NiSrF6 (R-3m, rhombohedral) by M11 → calculated band gap 9.7 eV
ordered Ga2Se1.5S0.5Te (Cm, monoclinic) by DSH → calculated band gap 3.0 eV
ScAl2BN4 (Pm) by HSE → calculated band gap 4.4 eV
SrZn2F6 (P-31m) by GW (G0W0@r2SCAN) → calculated band gap 8.8 eV
CoIrNb (P63/mmc, hexagonal), 12 GPa by TM → calculated band gap 0.0 eV
zinc-blende ZnSe (F-43m), +1% uniaxial strain along [110], other dimensions held by HSE → calculated band gap 2.4 eV; vs experimental value: unstrained ZnSe (F-43m): band gap = 2.82 eV
HfS2Cl2 (P-1, triclinic) by HISS → calculated band gap 3.1 eV
CuGe2P3 (Imm2, orthorhombic) by HSE (remark: doubtful) → calculated band gap 0.5 eV; vs experimental value: CuGe2P3 (phase not stated): band gap = 0.9 eV (298 K)